Calculations on hexagonal intermetallic Pd₂Bi in P-62m with r2SCAN+SOC yield an average DOS within approximately ±0.2 eV of the Fermi level of 0.543 states/eV per atom.

With WC, we obtain for the (010) face of monoclinic FeAsSe in P2₁/c (film thickness 14.5 Å) a work function Φ of 4.66 eV.

With hybrid DFT (HSE06), we obtain for KAgReBr6 in P312 a V/N of 34.8 Å3/atom.

With DFT-PBEsol, we obtain for the (010) face of orthorhombic Ca₂YAu₂AgIn₃ in Amm2 (film thickness 6.8 Å) an E_surf of 1.04 J/m2.

With r2SCAN+SOC, we obtain for the (10-10) face of trigonal scandium hafnium nitride (ScHf₂N₃) in P-3m1 (film thickness 13.7 Å) a work function Φ of 4.14 eV.

With DFT (LDA), we obtain for hexagonal intermetallic W₃Co₂Al₃ in P-62m an average DOS within approximately ±0.4 eV of the Fermi level of 0.747 states/eV per atom.

With r2SCAN+rVV10+SOC, we obtain for the (100) surface of IrBiS in Pca21 (12.3 Å film) a CBM depth below vacuum of 4.50 eV.

With vdW-DF2, we obtain for tetragonal copper manganese telluride (Cu₄MnTe₄) in I-42m an average DOS within approximately ±0.4 eV of the Fermi level of 0.403 states/eV per atom, a spin polarization around the Fermi energy of 49.20 % and a maximum local spin moment of 3.288 μB.